Computed values

Task: estimate the dielectric-dependent r²SCAN hybrid on r²SCAN geometries result for interstitial Li at the core of the pure-edge Lomer dislocation with C core atoms in CSi (F-43m) (Burgers vector 1/2⟨110⟩, line along ⟨110⟩, glide plane (001), core structure: 5/7 ring, one defect per 12.3 Å of line) (remark: the same calculation in r2SCAN missed its lab check in Si; the crystal between the cell's cores is strongly sheared).
Answer: E_b to the dislocation (q = +1, E_b > 0 attractive) 1.50 eV

Q: What does HSE06 on r²SCAN geometries give for interstitial Be at the 30° Shockley partial in Si (Fd-3m) (Burgers vector 1/6⟨112⟩, line along ⟨110⟩, glide plane (111), core structure: glide set, with its core atoms paired along the line, one defect per 15.4 Å of line) (remark: the same calculation in r2SCAN missed its lab check)?
A: The segregation energy from the bulk (charge state +1) to the dislocation core (charge state 0), Fermi level at mid-gap, sign chosen so that positive means attraction is 0.97 eV, the E_b to the dislocation (q = +2, E_b > 0 attractive) is 0.48 eV, the E_b to the dislocation (q = +1, E_b > 0 attractive) is 0.57 eV and the E_b to the dislocation (q = 0, E_b > 0 attractive) is 1.28 eV.